Computed values

Formula  System  Theory  Remark  Result
HCl attack on the Hf-O bond of the cluster Hf(OH)₃-OAl(OH)₂(H₂O) representing doped or mixed HfO₂, aqueous phase  3 further explicit waters, etchant at 1 mol/L, its parts already together, direct path with no adduct  ωB97M-V/SMD//B3LYP-D4  this method missed its lab check; includes the metal's uptake of water; the metal may hold too few waters; forms with a further bridge, which can be much lower, were left out  Gibbs energy of the reactant complex relative to the separated reactants (25 °C) -103.6 kJ/mol; Gibbs energy of the transition state relative to the separated reactants (Hf-Cl forms and Hf-O breaks, 25 °C) -58.7 kJ/mol; Gibbs energy of the product complex relative to the separated reactants (25 °C) -99.1 kJ/mol
aqueous cleavage of the Ge-O bond of GeH(GeH3)2-OH (a cluster model of germanium) by water  3 further explicit waters, in pure water, associative path  ωB97M-V/SMD//B3LYP-D4  this method missed its lab check  Gibbs energy of the reactant complex relative to the separated reactants (25 °C) 12.8 kJ/mol; Gibbs energy of the intermediate relative to the separated reactants (adduct, 25 °C) 101.5 kJ/mol; Gibbs energy of the product complex relative to the separated reactants (25 °C) 11.4 kJ/mol
Si–N bond-breaking reaction between H₃PO₄ and Si(OH)₃-NHSiH₃ (silicon nitride in the cluster approximation) under aqueous conditions  1 further explicit water, etchant at 1 mol/L, associative path  r2SCAN-D4/SMD//B3LYP-D4  this method missed its lab check  Gibbs energy of the reactant complex relative to the separated reactants (25 °C) 7.7 kJ/mol; Gibbs energy of the first transition state relative to the separated reactants (Si-O forms, 25 °C) 28.8 kJ/mol; Gibbs energy of the intermediate relative to the separated reactants (adduct, 25 °C) -9.2 kJ/mol; Gibbs energy of the second transition state relative to the separated reactants (Si-N breaks, 25 °C) 9.8 kJ/mol; Gibbs energy of the product complex relative to the separated reactants (25 °C) -45.8 kJ/mol
the aqueous cleavage of the Si-O bond of Si(GeH3)3-OH (a cluster model of SiGe) by OH⁻  3 further explicit waters, etchant at 1 mol/L, associative path  ωB97M-V/SMD//B3LYP-D4  this method missed its lab check  Gibbs energy of the reactant complex relative to the separated reactants (25 °C) -15.6 kJ/mol; Gibbs energy of the first transition state relative to the separated reactants (Si-O forms and H transfer, 25 °C) 34.6 kJ/mol; Gibbs energy of the intermediate relative to the separated reactants (adduct, 25 °C) 4.7 kJ/mol; Gibbs energy of the second transition state relative to the separated reactants (Si-O breaks and H transfer, 25 °C) 38.4 kJ/mol; Gibbs energy of the product complex relative to the separated reactants (25 °C) -15.5 kJ/mol
H₃PO₄-facilitated water attack on cluster-modeled SiCN (SiF₃-N(CH₃)₂) with Si-N bond rupture in an aqueous medium  3 further explicit waters, etchant at 1 mol/L, associative path  ωB97M-V/SMD//B3LYP-D4  this method missed its lab check  Gibbs energy of the reactant complex relative to the separated reactants (25 °C) 25.4 kJ/mol; Gibbs energy of the first transition state relative to the separated reactants (Si-O forms and H transfer, 25 °C) 33.1 kJ/mol; Gibbs energy of the first intermediate relative to the separated reactants (adduct, 25 °C) -50.4 kJ/mol; Gibbs energy of the second transition state relative to the separated reactants (Si-O forms, 25 °C) -22.6 kJ/mol; Gibbs energy of the second intermediate relative to the separated reactants (adduct, 25 °C) -68.5 kJ/mol; Gibbs energy of the third transition state relative to the separated reactants (Si-O breaks and 2 H transfers, 25 °C) -9.0 kJ/mol
the aqueous cleavage of the Si-O bond of Si(OH)2F-OSiH3 (a cluster model of SiO2) by H3PO4  no further explicit waters, etchant at 1 mol/L, associative path  PBE0-D3(BJ)/SMD//B3LYP-D4  this method missed its lab check  Gibbs energy of the reactant complex relative to the separated reactants (25 °C) 7.7 kJ/mol; Gibbs energy of the first transition state relative to the separated reactants (Si-O forms, 25 °C) 38.9 kJ/mol; Gibbs energy of the first intermediate relative to the separated reactants (adduct, 25 °C) 32.3 kJ/mol; Gibbs energy of the second transition state relative to the separated reactants (H transfer, 25 °C) 56.4 kJ/mol; Gibbs energy of the second intermediate relative to the separated reactants (adduct, 25 °C) 54.7 kJ/mol; Gibbs energy of the third transition state relative to the separated reactants (Si-O breaks, 25 °C) 56.2 kJ/mol
the aqueous cleavage of the Si-O bond of SiF-O at a bridgehead of the cage Si(OSiH2O)3SiH (a cluster model of SiO2) by HF with H3O⁺  3 further explicit waters, etchant at 1 mol/L, its parts already together, associative path  LC-ωPBE-D3(BJ)/SMD//B3LYP-D4  this method missed its lab check  Gibbs energy of the reactant complex relative to the separated reactants (25 °C) 35.8 kJ/mol; Gibbs energy of the first transition state relative to the separated reactants (Si-F forms and H transfer, 25 °C) 70.3 kJ/mol; Gibbs energy of the first intermediate relative to the separated reactants (adduct, 25 °C) 59.1 kJ/mol; Gibbs energy of the second intermediate relative to the separated reactants (adduct, 25 °C) 52.7 kJ/mol; Gibbs energy of the product complex relative to the separated reactants (25 °C) 15.5 kJ/mol
oxidation of the Si-Si bond of SiH(SiH₃)F-SiH₃ (Si cluster model) by peracetic acid(aq) with HF(aq)  3 further explicit waters, etchant at 1 mol/L, its parts already together, multistep oxidation  ωB97M-V/SMD//B3LYP-D4  this method missed its lab check  Gibbs energy of the reactant complex relative to the separated reactants (25 °C) 26.1 kJ/mol; Gibbs energy of the intermediate relative to the separated reactants (adduct, 25 °C) 38.5 kJ/mol; Gibbs energy of the second transition state relative to the separated reactants (Si-O forms, Si-Si breaks, O-O breaks and 3 H transfers, 25 °C) 81.6 kJ/mol; Gibbs energy of the product complex relative to the separated reactants (25 °C) -513.1 kJ/mol